Computed values

Within hybrid DFT (HSE06), a Rh dopant on a Ti site in rutile titanium dioxide (charge 0, spin 1/2, about C2h symmetry, nucleus: O with 3 Ti at 1.94 to 1.98 Å, 4.08 Å from the atom with the most spin, mean of 4 alike, the lower in isotropic coupling's size of 2 such) is found to have a ¹⁷O isotropic hyperfine coupling constant of -0.50 MHz, an anisotropic part b of the ¹⁷O hyperfine interaction (A∥ = a_iso + 2b) of -0.61 MHz, an eQV_zz/h at the ¹⁷O nucleus of 1.71 MHz, a nuclear quadrupole coupling asymmetry η of 0.86, a net unpaired spin inside the atomic Voronoi polyhedron of 0.003 electrons and a p-orbital spin population in the atom's PAW sphere of 0.002 electrons.